| compound | space group | case | method | formation energy [eV] |
|---|---|---|---|---|
| Mg3Pt3In2 | P6_3/mcm | Mg_In⁰ defect, 32-atom cell, μi = μi(pure element) | MACE-MPA-0 (machine-learned potential) | -0.71 |